Computed values

Crystal & Symmetry & System & Method & Remark & Result \\
\hline
oxygen vacancy (V_O) in amorphous indium gallium zinc oxide with In:Ga:Zn = 2:1:3 & - & 162-atom sample no. 5, Fermi level at the conduction band minimum, against ½O2 & DD-PBE0 & a learned potential made the glass; not checked against measurements & lowest formation energy plus long-range migration barrier (charge +2) 3.80 eV \\
perovskite SrTiO$_{3}$ with 4 Sr replaced by Ca in a supercell of 8 formula units & - & one quasi-random cell, (001) film at +2% biaxial strain, space group Pm, pseudocubic axes a ≤ b & r²SCAN+rVV10 & not checked against measurements; the perovskite cell's tilts and polarity may come from its cation order; for one orientation of the dopants; omits the quantum motion that keeps real SrTiO3 non-polar; includes local shifts around the defects & mean polar displacement of Ti along a 0.176 Å; mean polar displacement of Ti along b 0.098 Å; mean polar displacement of Ti along c 0.000 Å \\
clean Co(0001) surface & - & surface Co atom (bonded to 9 Co, and to Cl of the adsorbate; 0.1 Å above the adsorbate-free surface's top heavy atom; one of 3 alike) beside reacted AlMe2Cl (split into CH3Al (on Co), CH3 (on Co) and Cl (on Co)), coverage 1.19 per nm² & r²SCAN ΔSCF on r²SCAN+rVV10 geometries & its lab check passed, but had no case like this; other products may be lower; about the mean of a spin-split line & core-level Co 2p3/2 binding-energy shift (relative to the substrate's own line) -0.15 eV; initial-state part of the Co 2p3/2 shift (relative to the substrate's own line) -0.15 eV; final-state (screening) part of the Co 2p3/2 shift (relative to the substrate's own line) 0.00 eV \\
clean Ru(0001) compared with amorphous HfO$_{2}$ with an OH density of 6.7 nm⁻² & - & initial uptake of (cyclopentadienyl)tris(dimethylamido)hafnium after the inhibitor iodoethane (100 Pa; a layer with a one-molecule gap in each cell wherever it stays), precursor at 10 Pa & transition-state theory on optB88-vdW//r²SCAN+rVV10 (no better than guessing on published processes) & r2SCAN+rVV10 missed its lab check on sticking probabilities; first steps on ideal surfaces, not a film's selectivity; one patch of a glass that a learned potential made; this approach missed its lab check on selectivity; uptake on Ru(0001) may be too high & log10 of the uptake rate on Ru(0001) over that on HfO2 (150 °C) 0.0; log10 of the uptake rate on Ru(0001) over that on HfO2 (250 °C) -0.8 \\
hydroxylated monoclinic HfO2(-111), with 2.3 terminal OH and 2.3 bridging OH per nm² & - & C atom (in C10H10ClHf; bonded to H, 2 C and Hf; one of 10 alike) of the adsorbed product of the step O-H* + HfCp2Cl2 → O-Hf(C5H5)2Cl* + HCl, coverage 0.76 per nm² & HSE06 ΔSCF on r²SCAN+rVV10 geometries & not checked against measurements; the product may have lower forms & core-level C 1s binding-energy shift (relative to C bonded to H, 2 C and Hf in gaseous HfCp2Cl2) -0.61 eV \\
amorphous In-Ga oxide (In:Ga = 3:1) & - & O atom (neighbours In at 1.99 Å (which has 5 O), In at 2.06 Å (5 O), In at 2.17 Å (6 O)), defect-free, quenched sample 4, 1 eV broadening, energy scale calibrated to ZnO's measured peak & r²SCAN with half a core hole & such values missed their lab check; a learned potential made the glass & onset of the O K-edge absorption (where the cross-section reaches 0.25 Mb) 530.89 eV; centroid of the O K-edge absorption (over 528 to 548 eV) 538.51 eV; peak energy of the O K-edge absorption (1st of 2 peaks) 533.2 eV; peak energy of the O K-edge absorption (2nd of 2 peaks) 538.7 eV \\
amorphous indium gallium zinc oxide with an atomic ratio of In:Ga:Zn = 2:1:1 & - & In atom (neighbours O at 2.09, 2.10, 2.12, 2.15, 2.25 and 2.53 Å; nearest metal Ga at 3.08 Å), defect-free, quenched sample 2 & r²SCAN & not checked against measurements; a learned potential made the glass & initial-state In 1s binding-energy shift (relative to its element's mean in the defect-free film) 0.06 eV \\
Lu3TlC & Pm-3m & r2SCAN structure & r²SCAN + spin-orbit coupling + Boltzmann transport with a constant mean free path & the same calculation in r2SCAN missed its lab check; its Fermi surface is small, so slight doping could change this greatly & ordinary weak-field Hall coefficient at 295 K (negative if electron-like) -319 ×10⁻¹⁰ m³/C \\
low-density a-InGaZnO$_{4}$ model with ρ = 5.24 g·cm⁻³ & - & Zn atom (bonded to 4 O and 1 H; to 4 O without the defect; 1.76 Å from the defect) at an O vacancy holding two H (charge 0; as two H on metals; the missing O was bonded to 2 In and 2 Zn; nearest metals In at 1.9 Å, In at 2.2 Å, Zn at 2.3 Å, Zn at 2.3 Å and Ga at 3.4 Å) & r²SCAN & not checked against measurements; a learned potential made the glass; with the core hole its sign may differ & initial-state Zn 1s binding-energy shift (relative to its element's mean in the defect-free film) 0.60 eV; initial-state Zn 1s binding-energy shift (relative to the same atom without the defect) 0.45 eV \\
the gas-phase dissociative electron attachment e⁻ + 4-CF3C6H4NH2 → C6H6N⁻ (SMILES Nc1cc[c]cc1) + CF3 & - & parent molecule: 4-(trifluoromethyl)aniline & PBE0-D3(BJ)//ωB97X-D3(BJ) & not checked against measurements & thermochemical threshold energy at 0 K 3.88 eV \\
amorphous Si$_{3}$N$_{4}$ film surface with NH$_{2}$ and NH site densities of 4.3 and 4.3 nm⁻², respectively & - & diethyl disulfide adsorbed, 1.16 nm² cell & r²SCAN+rVV10 & one patch of a glass that a learned potential made; the slab has a lower form & shortest distance from the molecule's S to the surface's H 2.51 Å; net Bader charge of the adsorbed molecule 0.01 e \\
the aqueous equilibrium [In(C4H5O6)(H2O)5]²⁺ ⇌ [In(C4H4O6)(H2O)4]⁺ + H2O + H⁺ & - & ligand, in any protonation state: L-tartrate & r²SCAN-D4/SMD//B3LYP-D4 with 12 explicit outer waters & the same calculation in ωB97M-V/SMD missed its lab check; the method's mean absolute error on like measurements is 2.6 log units & pKa at 25 °C 0.6 \\